At the transition-state theory on rev-vdW-DF2//r2SCAN+rVV10 (no better than guessing on published processes) level, the initial uptake of bis(cyclopentadienyl)cobalt after the inhibitor bis(dimethylamino)dimethylsilane (100 Pa; a layer with a one-molecule gap in each cell wherever it stays) on pristine Cu(111) compared to a-SiO2 with a surface OH density of 4.1 per nm² (precursor at 10 Pa) (remark: this method missed its lab check on sticking probabilities; first steps on ideal surfaces, not a film's selectivity; one patch of a glass that a learned potential made; the slab has a lower form; this approach missed its lab check on selectivity; uptake on Cu(111) may be too high; uptake on SiO2 is rough) shows a log10 of the ratio of the uptake rate on Cu(111) to that on SiO2 at 150 °C of 9.2 and a log10 of the ratio of the uptake rate on Cu(111) to that on SiO2 at 250 °C of 7.4.